{"formula": "bixbyite In2O3", "sg": "Ia-3", "case": "Rh at the In position, charge +1, spin 1/2, on the In site with 6 O at a mean 2.18 Å, about Ci symmetry, nucleus: In with 6 O at 2.13 to 2.24 Å, 3.34 Å from the atom with the most spin, mean of 2 alike", "xc": "r²SCAN on HSE06 geometries", "CQ(¹¹⁵In) [MHz]": 129, "atomic spin population (Voronoi partitioning) [electrons]": -0.001}